Computed values

Crystal; Space group; System; Method; Remark; Result
monoclinic ZrO₂; No. 14; Ti dopant on a Zr site, q = 0; r²SCAN; such values missed their lab check, which had only other elements; "initial-state Zr 3d core-level binding energy shift relative to the pristine crystal for an atom 3.3 Å from the defect center 0.02 eV; initial-state chemical shift of the Zr 3d binding energy with respect to the defect-free host, averaged over 2 atoms located 3.4 Å from the center of the defect -0.01 eV; initial-state chemical shift of the Zr 3d binding energy with respect to the defect-free host, averaged over 3 atoms located 3.5 Å from the center of the defect -0.05 eV; initial-state Zr 3d core-level binding energy shift relative to the pristine crystal for an atom 3.6 Å from the defect center -0.07 eV; initial-state Zr 3d core-level binding energy shift relative to the pristine crystal for an atom 3.8 Å from the defect center 0.11 eV"
HfZrO4; Pc; C on O's site next to Si on Hf's site, polar orthorhombic phase, Hf and Zr in alternate (001) planes, charge -2, on the O site with 2 Hf at 2.13 to 2.25 Å and 2 Zr at 2.13 to 2.26 Å; r²SCAN; such values missed their lab check, which had only other elements; "initial-state Zr 3d core-level binding energy shift relative to the pristine crystal for an atom 2.5 Å from the defect center -0.89 eV; initial-state Zr 3d core-level binding energy shift relative to the pristine crystal for an atom 2.8 Å from the defect center -0.97 eV; initial-state Hf 4f core-level binding energy shift relative to the pristine crystal for an atom 2.8 Å from the defect center -0.64 eV; initial-state Hf 4f core-level binding energy shift relative to the pristine crystal for an atom 4.0 Å from the defect center -0.61 eV; initial-state Zr 3d core-level binding energy shift relative to the pristine crystal for an atom 4.1 Å from the defect center -0.49 eV"